Calculated properties

[r²SCAN] BaYCuFeO₅ in P4mm, #99: shear modulus = 66 GPa, Young's modulus = 168 GPa
[r²SCAN] Ti4TcMn in Pmmn: density = 6.01 g/cm³, energy above competing phases = 22 meV/atom, cohesive energy = 4.94 eV/atom, states at Fermi level = 0.86 per eV per atom
[r²SCAN] Ti₄NbC₄ in I4/m, #87: elongation of the equilibrium shape = 1, flatness of the equilibrium shape = 1.12, share of the equilibrium shape on its main form of face = 63 %, mean surface energy of the equilibrium shape = 2.01 J/m², formation energy of a 5 nm particle = -0.670 eV per atom, sphericity of the equilibrium shape = 0.81
[a hydrogen-like model (on r²SCAN+rVV10's band mass)] Bi4SiSe7 in P-3m1, interstitial Li (remark: a hydrogen-like estimate): defect's donor level, below the conduction-band bottom = 0.00 eV, defect's deepest level, from the nearer band edge = 0.00 eV
[r²SCAN] TbPt2In in Pnma: volume = 20.2 Å³/atom
[the Bethe-Salpeter equation (on r²SCAN's bands)] Mg2TiO4 in P4322, gap: HSE06: binding energy of the lowest singlet exciton by the Bethe-Salpeter equation = 1.446 eV, height of the first bright exciton above the lowest singlet = 0.000 meV, separation of the lowest singlet from the first that isn't dark = 0.000 meV, total oscillator strength of the first bright exciton = 0.14 per nm³, best-polarised oscillator strength of the first bright exciton = 0.4 per nm³, height of the lowest singlet exciton above the lowest triplet = 137.2 meV
[r²SCAN] Y6Te5S in C2/m: formation energy = -1.67 eV/atom
[HSE] Ga₃AlP₄ in I4̄2m, #121: computed band gap = 2.27 eV
[r²SCAN+rVV10] NaCuTiS₃ in Pnma, #62: density = 3.55 g/cm³, energy above competing phases = -29 meV/atom, cohesive energy = 4.49 eV/atom
[r²SCAN] Hf₃SiC in Cmcm, #63, ruthenium dissolved at low concentration: heat of solution of Ru = 0.36 eV, heat of solution of Ru at saturation = 1.57 eV, change of volume by one atom of Ru = 2.3 Å³
[r²SCAN+D4] Bi₇RhGe₈Te₂₀ in P3m1, #156: volume = 30.8 Å³/atom
[r²SCAN] BiThTe in P4/nmm, #129, (101) facet: surface energy = 0.62 J/m2